Simulation summary

Q: What does DFT-r2SCAN give for orthorhombic CuMn2S3 in Ibam?
A: The bulk modulus is 57 GPa.

Q: What does DFT-r2SCAN give for tetragonal La2ZnO2 in I4/mmm?
A: The bulk modulus is 57 GPa.